* ferroelectric LiNbO3, neutral vacancy on the Nb sublattice, 40-atom supercell: DFT-PBE net spin magnetization integrated over the cell 5 μ_B, maximum local spin moment 0.827 μ_B